| Compound | Space group | Method | Calculated band gap [eV] |
|---|---|---|---|
| ordered Mg0.5Zn0.5Se | Pmn21 | HSE06 | 2.88 |
| BaCa2Mg2In2 | R-3m | MS-B86bl | 0.00 |